Calculated properties

Mn3Al3SiGe2 (space group Amm2) by MACE-MPA-0 (machine-learned potential) → transverse wave speed cT in a polycrystalline solid 3.731 km/s, elastic Debye temperature θD 527.5 K
tetragonal Co8Pt (space group I4/mmm) by DFT (r2SCAN) → transverse wave speed cT in a polycrystalline solid 3.074 km/s, elastic Debye temperature θD 452.9 K
tetragonal Cs2InH4F (space group P4/mmm) by DFT (PBEsol) → transverse wave speed cT in a polycrystalline solid 1.627 km/s, elastic Debye temperature θD 192.4 K
trigonal CrGaF6 (space group P3) by MACE-MPA-0 (machine-learned potential) → transverse wave speed cT in a polycrystalline solid 3.506 km/s, elastic Debye temperature θD 485.7 K
GaSb (space group F-43m), on the lattice of InSb by DFT (r2SCAN) → transverse wave speed cT in a polycrystalline solid 2.298 km/s, elastic Debye temperature θD 226.5 K [measured: unstrained GaSb (zincblende, F-43m): Debye temperature = 269 K (calorimetric, low-temperature limit)]
tetragonal MnFe2Pt9 (space group P4/mmm) by DFT (r2SCAN) (remark: not the ground state) → transverse wave speed cT in a polycrystalline solid 2.269 km/s, elastic Debye temperature θD 308.6 K
hexagonal Ni7Cu2 (space group P-62m) by DFT (PBEsol) → transverse wave speed cT in a polycrystalline solid 2.642 km/s, elastic Debye temperature θD 402.4 K
orthorhombic ordered Cs1.5Rb0.5Se (space group Ibam) by SevenNet-0+D3(BJ) (machine-learned potential) → transverse wave speed cT in a polycrystalline solid 1.143 km/s, elastic Debye temperature θD 105.4 K
trigonal InAl5As3P3 (space group P3m1) by DFT (PBEsol) → transverse wave speed cT in a polycrystalline solid 3.354 km/s, elastic Debye temperature θD 394.4 K
rhombohedral KHI2 (space group R-3m) by hybrid DFT (HSE06) (remark: doubtful) → transverse wave speed cT in a polycrystalline solid 0.697 km/s, elastic Debye temperature θD 65.15 K
tetragonal Pt5Co2Sn (space group I4/mmm) by DFT (PBEsol) → transverse wave speed cT in a polycrystalline solid 2.083 km/s, elastic Debye temperature θD 286.0 K
tetragonal CoCuO4 (space group I4_1md), at the lattice parameters of IrCuO4 by DFT (PBEsol) → transverse wave speed cT in a polycrystalline solid 3.086 km/s, elastic Debye temperature θD 472.8 K